| Crystal | System | Theory | Remark | Bader charge of Hf (ground state) [e] | Bader charge of Hf (with the core hole, counting its charge) [e] |
|---|---|---|---|---|---|
| clean monoclinic HfO2(-111) surface | surface Hf atom (bonded to 6 O, and to N of the adsorbate; 1.4 Å below the adsorbate-free surface's top heavy atom) beside intact adsorbed trisilylamine, coverage 0.76 per nm² | r2SCAN on r2SCAN+rVV10 geometries | at best metastable, as a reacted form is lower | 2.63 | 2.75 |